Compound & Symmetry & System & Method & Remark & Result \\
\hline
ordered Hf0.5Zr0.5O2 & Pc & nitrogen–lanthanum defect pair (NO–LaZr), orthorhombic (polar), (001) planes occupied alternately by Hf and Zr, defect charge +2, O site with CN = 3, C1 local symmetry & RPBE at r2SCAN's lattice & - & average N–O bond length over 2 bonds to the defect N 1.478 Å \\
hafnia & Pca21 & titanium–nitrogen defect pair (TiHf–NO), defect charge +3, O site with CN = 3, C1 point symmetry & r²SCAN & the structure may be metastable in r2SCAN & average N–O bond length over 2 bonds to the defect N 1.447 Å; total spin moment m_spin 0 μB \\